r2SCAN gives one impact of a neutral 25 eV Kr atom on Mo(110) covered by a half-monolayer O adlayer in threefold hollows, (2×1) periodicity (incident along the normal, aimed at a point 0.1 Å from the highest Mo atom, on a line that passes 1.77 Å from O 1.1 Å above the top and 1.78 Å from O 1.1 Å above the top, slab at 0 K) (remark: not checked against measurements; one trajectory, not a mean) a lasting energy change (of the relaxed slab and whatever left it, at rest, over the untouched slab and the free projectile) of 0.43 eV.